formula & method & remark & result \\
\hline
the reaction MoOCl4* → MoCl4* + O* on Mo(110) & harmonic transition-state theory on optB88-vdW//rev-vdW-DF2 & the same calculation in rev-vdW-DF2 missed its lab check on barriers; the saddle has no imaginary mode on a rigid slab; it probably has a faster way to split; further bonds break past the saddle & log10 of the forward rate constant in s⁻¹ (200 °C) 11.1; log10 of the forward rate constant in s⁻¹ (300 °C) 11.4; log10 of the forward rate constant in s⁻¹ (400 °C) 11.5; log10 of the backward rate constant in s⁻¹ (300 °C, per site at unit coverages) 0.9; log10 of the reaction probability per collision from the gas (300 °C) 0.0 \\
Al(CH$_3$)$_3$Cl(ads) → Al(CH$_3$)$_3$(ads) + Cl(ads) on the Ru(0001) surface & harmonic transition-state theory on rev-vdW-DF2 & this method missed its lab check on barriers; a bond is so stretched that an adsorbate may be little more than its pieces; the barrier may be far too high, as the path may not begin at the reactant's lowest pose; further bonds break past the saddle & log10 of the forward rate constant in s⁻¹ (200 °C) -2.4; log10 of the forward rate constant in s⁻¹ (300 °C) 0.6; log10 of the forward rate constant in s⁻¹ (400 °C) 2.7 \\